Calculated properties

## cubic yttria (#206), Zr$_\text{Y}$, charge +1, on the Y site with 6 O at 2.25 to 2.33 Å, atom: Y with 6 O at 2.25 to 2.37 Å, 3.5 Å from the defect
r2SCAN meta-GGA results
Bader charge of Y (ground state): 2.21 e
change in the Bader charge of Y (from the perfect crystal): 0.00 e

## single Y atom on freestanding monolayer h-BN with a single B vacancy whose 3 rim atoms are exchanged for O, adatom at its binding site
r²SCAN+rVV10 results
Bader charge of Y: 0.63 e
Hirshfeld moment of Y: 0.45 μB
net spin moment: 1 μB
shortest Y-O distance: 2.36 Å
shortest Y-B distance: 2.69 Å

## Y adatom on a free-standing 1H-MoS$_{2}$ monolayer with two neighbouring V_S2 column vacancies, top and bottom S missing in each, adatom at its binding site
r²SCAN+rVV10 results
Bader charge of Y: 1.74 e
Hirshfeld moment of Y: 0.02 μB
net spin moment: 1 μB
shortest Y-S distance: 2.56 Å
shortest Y-Mo distance: 2.86 Å